DFT results

Crystal; System; Functional; Remark; Result
adsorbed-state conversion of Ti(NH)F3 into Ti(HF)NF2 on (100)-oriented TiN with nitrogen/titanium surface termination; -; optB88-vdW//rev-vdW-DF2; "this method puts whole depositions too far uphill; a bond is so stretched that an adsorbate may be little more than its pieces"; reaction energy at infinite separation of the adsorbed species 2.32 eV
ML SnTe (structure type: SnS); at +2% strain along the armchair axis with the other axis held, relaxed from a polar start; r2SCAN+rVV10; not checked against measurements; "armchair 2D stress σac (positive = tensile) 0.38 N/m; σ_zigzag (2D, tension positive) 0.33 N/m"
bare GaAs(110) surface; "surface As atom (bonded to 3 Ga, and to Hf of the adsorbate; 0.3 Å below the adsorbate-free surface's top heavy atom; one of 2 alike) beside the adsorbed product of the step Hf(NMe2)4 → Hf(NMe2)3* + NMe2*, coverage 0.74 per nm²"; PBEsol ΔSCF on r2SCAN+rVV10 geometries; "its lab check passed, but had no case like this; its calibration, in a metal, may not carry over; the product may have lower forms"; binding energy Eb of the arsenic 3d5/2 level with respect to the vacuum level of the surface without adsorbates (calibrated to one measured line) 45.72 eV
gas-phase reaction BH2(OMe) → BH + MeOH; -; r2SCAN-D4//PBE0-D3(BJ); "not checked against measurements; the program warned about an electronic state"; reaction enthalpy at 298 K 521.1 kJ mol⁻¹
gas-phase dissociative ionization e⁻ + ZrCl(OMe)2 → Zr(OMe)2⁺ + Cl + 2 e⁻; -; r2SCAN-D4//ωB97X-D3(BJ); not checked against measurements; thermodynamic threshold (T = 0 K) 11.18 eV
rhombohedral AlF3; O interstitial defect; DD-RSH-CAM; "a lower state may be missing; the carriers may be the host's own; a charge may not be stable; this method missed its lab check"; max. stable charge state q 2 e
Cl substituting for Si at the (110) twin boundary in MnP-type NiSi; 1.47 solute atoms per nm²; PBEsol + Landauer transport; the same calculation in r2SCAN missed its lab check on pure metals' clean boundaries; "ΔRA relative to the clean boundary 0.41 fΩ m²; specific resistance (resistance × area) 1.55 fΩ m²; average probability of electron reflection 49.0 %; Landauer conductance per unit area 0.3149 ×10¹⁵ S/m²"
the reaction CH3N(CH)CH2* → CH3NCH* + CH2* on Cu(111); -; rev-vdW-DF2; -; "N-C bond length in the transition state (breaking bond) 2.08 angstrom; magnitude of the imaginary vibrational wavenumber at the saddle point, slab kept rigid 376 cm-1; net QTAIM charge on the adsorbate in the transition state -0.62 e; ZPVE correction to the forward barrier height -0.14 eV"